crystal; space group; system; functional; defect formation enthalpy ΔHf [eV]
BiPdTe; P213; neutral Te vacancy, Te-rich; r2SCAN+rVV10; 1.9
InAsSe; Pnma; neutral Se vacancy, Se-rich; r²SCAN; 1.8
LaPdPb; P-62m; V_Pd^{0} center, Pd-rich; r²SCAN; 1.4
Ca2Pt4GaGe3; P-4m2; V_Ca^{0} center, Ca-rich; r²SCAN; 3.5
Zr2N; P4_2/mnm; V_N^{0} center, N-rich; r²SCAN; 4.3
TbBiSe3; R3m; V_Se^{0} center, Se-rich; r2SCAN+rVV10; 2.2
AgCuZnGeTe4; I-4; neutral Te vacancy, Te-rich; r2SCAN+rVV10; 1.9
scheelite-type YVO4; I4_1/a; Vac_Y^{0} center, Y-rich; r²SCAN; 15.1